First-principles data

A (1 0 0)-oriented surface of AsGa3NP (#44) (5.5 Å thick layer) was studied in PBEsol, where its valence band maximum below the vacuum level equals 4.7 eV. Within HSE06, a (0 1 0)-oriented surface of As4B2GaIn (#1) (7.4 Å thick layer) is found to have a valence band maximum below the vacuum level of 5.4 eV. The (001) surface of RbBeF3 (P212121) (18.8 Å film) was studied in HSE06, where its valence band maximum below the vacuum level equals 8.8 eV. Within HISS, the (11-20) surface of MgY2GeO6 (R-3) (5.4 Å film) is found to have a valence band maximum below the vacuum level of 7.8 eV.